{"formula": "W3MoS6Se2", "sg": "P-6m2", "case": "neutral S vacancy (site 2 of 3), 36-atom cell", "xc": "TPSSh", "calculated largest Eg near the Fermi energy [eV]": 0.574, "calculated HOMO-LUMO gap [eV]": 0.574}
{"formula": "Ag3Sr5", "sg": "Fmmm, no. 69", "case": "neutral interstitial strontium (Sr(i)), 32-atom cell", "xc": "PBEsol", "DOS near EF (about ±0.4 eV) [states/eV per atom]": 0.737}
{"formula": "Hf2N6ScZr3", "sg": "C2/m, no. 12", "case": "(010) face, 4.8 Å film", "xc": "HSE06", "remark": "doubtful: it includes the strain energy of another functional's geometry", "surface energy σ [J/m^2]": 3.25}
{"formula": "ordered ZrZnGa0.5Al0.5", "case": "thin (11-20)-oriented layer, about 8 Å thick, with Mg for the outermost Al", "xc": "PBEsol", "average nearest-neighbor distance ⟨dNN⟩ [Å]": 2.629, "thickness d from the bottommost to the topmost atom [Å]": 7.446, "shortest interatomic distance between a substituted site and the remainder of the film [Å]": 2.655}
{"formula": "GaNiSc2", "sg": "P4/mmm, no. 123", "case": "(110) face, 4.5 Å film", "xc": "HSE06", "workfunction [eV]": 3.59}
{"formula": "Ba2NbO6Ti", "sg": "P4/mmm, no. 123", "xc": "r2SCAN", "cell parameter a [Å]": 4.054, "c lattice constant [Å]": 8.098}
{"formula": "Al6CuRh5", "sg": "Immm, no. 71", "case": "(001) face, 19.1 Å film", "xc": "PBEsol", "surface energy σ [J/m^2]": 1.79}
{"formula": "S3SeTe2Zn6", "sg": "P1, no. 1", "case": "substitutional arsenic on the sulfur site (As(S)) (site 1 of 3), 1 in 6", "xc": "PBEsol", "remark": "doubtful", "substitutional energy [eV]": 1.91}